Formula; Symmetry; Theory; Magnetization M [Bohr magnetons per atom]
Au3IrI6; P312; r2SCAN+D4; 0.0
SrLi2S2; P-3m1, #164; r2SCAN+rVV10; 0.0
AlNiZr; P-62m, #189; PBE; 0.0
LaSb2; Cmce, #64; r2SCAN; 0.0
PdEuAs; P63/mmc, #194; r2SCAN; 0.0
TlScCs2H6; Fm-3m, #225; r2SCAN; 0.0
CoFeCeP2; I-4m2, #119; r2SCAN; 0.2
PdMnBaAs2; P4/mmm, #123; r2SCAN; 0.0